Calculated properties

Q: What does ωB97M-V//ωB97X-D3(BJ) give for the gas-phase dissociation AsS⁺ → As + S⁺ (remark: not checked against measurements)?
A: The dissociation energy D_0 is 6.51 eV.

Q: What does transition-state theory on optB88-vdW//r2SCAN+rVV10 give for the reaction MoOF4 → MoOF3* + F* at a full inhibitor layer of acetylacetone (enol) (bound by Hacac → C5H7O2* + ½ H2; 3.3 per nm²) on bare Mo(110) surface (in-plane cell area 1.54 nm², pressure of the gas 10 Pa) (remark: not checked against measurements; each molecule is taken to wait as the bound ion; from a constrained structure, not a true saddle; other bonds change too; the top may be a constrained point on the way into the layer; with estimated vibrations)?
A: The log10 of the back-reaction rate constant in s⁻¹ at 400 °C is 3.6.

Task: estimate the transition-state theory on ωB97M-V//r2SCAN+rVV10 result for the reaction O-H* + HfCl4 → O-HfCl3* + HCl at a full inhibitor layer of pivalic acid (bound by tBuCOOH + OH* → C5H9O2* + H2O; 2.8 per nm²), less one molecule per cell, on a-SiO<sub>2</sub> with an OH site density of 4.1 sites/nm² (in-plane cell area 1.45 nm², pressure of the gas 10 Pa) (remark: not checked against measurements; one patch of a glass that a learned potential made; the slab has a lower form; with estimated vibrations).
Answer: activation energy for reaction out of the adsorbed state from the Arrhenius equation at 250 °C 0.58 eV, log10(k/s⁻¹) from the adsorbed state at 250 °C 7.5, log10 of the back-reaction rate constant in s⁻¹ at 250 °C 9.1, Arrhenius activation energy of the gaseous product's desorption step, 250 °C 0.36 eV, common logarithm of k<sub>des</sub> in s⁻¹ for the volatile product at 250 °C 12.2 and log10 of the reaction probability at 250 °C 0.0

Q: What does r2SCAN+rVV10 give for Pca2₁ Hf<sub>0.5</sub>Zr<sub>0.5</sub>O<sub>2</sub> with 6.25% Fe on cation sites, compensated by vacancies on 1.56% of O sites (stress-free, one Hf<sub>15</sub>Zr<sub>15</sub>Fe<sub>2</sub>O<sub>63</sub> SQS, homogeneous ferroelectric reversal, oxygen shifting across the cation planes via the Pbcm phase) (remark: not checked against measurements)?
A: The ferroelectric switching energy barrier is 134.7 meV per formula unit, the reaction energy of polarization switching, E<sub>final</sub> − E<sub>initial</sub>, without dopant rearrangement is 4.3 meV per formula unit and the P<sub>sp</sub> (half the switching charge along c) is 68.2 μC/cm².